HSE06-D3(BJ)//r2SCAN+rVV10 gives tetrakis(dimethylamido)hafnium adsorbed on a full inhibitor layer of 3-hexyne (bound by hexyne + H* → C6H11*; 2.7 per nm²), less one molecule per cell, on amorphous MoO3 with 4.1 OH per nm² (a model of molybdenum's native oxide) (1.46 nm² cell) (remark: not checked against measurements; one patch of a glass that a learned potential made) an E_ads of the molecule (negative = bound) of -0.91 eV.
transition-state theory on rev-vdW-DF2//r2SCAN+rVV10 predicts that the reaction C4H9S* → C4H9* + S* at a full inhibitor layer of butanethiol (bound by BuSH → C4H9S* + ½ H2; 5.7 per nm²) on bare iridium(111) (surface cell area 1.59 nm²) (remark: r2SCAN+rVV10 missed its lab check on layers' densities and losses; with estimated vibrations) has an Arrhenius activation energy in the forward direction at 250 °C of 0.64 eV, a log10 of the forward rate coefficient in s⁻¹ at 250 °C of 7.0 and a log10(forward TOF / s⁻¹) at 250 °C, without the back reaction of 7.0.
transition-state theory on r2SCAN+rVV10 predicts that the reaction HfCl4 → HfCl3* + Cl* at a full inhibitor layer of (dimethylamino)trimethylsilane (bound by SiMe3(NMe2) → SiMe3(NMe2)*; 0.9 per nm²) on amorphous Al2O3 slab terminated by 7.2 F per nm² (1.11 nm² periodic slab, gas held at 10 Pa) (remark: not checked against measurements; from a constrained structure, not a true saddle; one patch of a glass that a learned potential made; the product can fall back, so it assumes a further step that takes 1 s; the slab has a lower form; with estimated vibrations) has a log10 of the net turnover frequency in s⁻¹ at 150 °C, neglecting competing reactions of -1.2, a log10 of the net turnover frequency in s⁻¹ at 250 °C, neglecting competing reactions of -1.6 and a log10 of the net turnover frequency in s⁻¹ at 350 °C, neglecting competing reactions of -3.5.
transition-state theory on optB88-vdW//r2SCAN+rVV10 (no better than guessing on published processes) gives the initial uptake of GeCl4 with no inhibitor on H-terminated Si0.5Ge0.5(100)-(2×1) with each dimer atom singly H-capped vs. non-crystalline SiO2 with 4.1 OH per nm² (10 Pa precursor partial pressure) (remark: r2SCAN+rVV10 missed its lab check on sticking probabilities; first steps on ideal surfaces, not a film's selectivity; one patch of a glass that a learned potential made; the limits are for a further step that takes 1 s or no time; the reference surface relaxed to a lower form; the slab has a lower form; this approach missed its lab check on selectivity; uptake on H-terminated SiGe may be too low; uptake on SiO2 may be too high) a lower bound on log10 S at 400 °C (S being the uptake rate on H-terminated SiGe divided by that on SiO2) of -4.1, a lower bound on log10 S at 500 °C (S being the uptake rate on H-terminated SiGe divided by that on SiO2) of -3.7, a lower bound on log10 S at 600 °C (S being the uptake rate on H-terminated SiGe divided by that on SiO2) of -3.1, an upper limit at 400 °C of the common logarithm of the rate of uptake on SiGe with H termination normalised to that on SiO2 of -0.7, an upper limit at 500 °C of the common logarithm of the rate of uptake on SiGe with H termination normalised to that on SiO2 of -0.5 and an upper limit at 600 °C of the common logarithm of the rate of uptake on SiGe with H termination normalised to that on SiO2 of -0.3.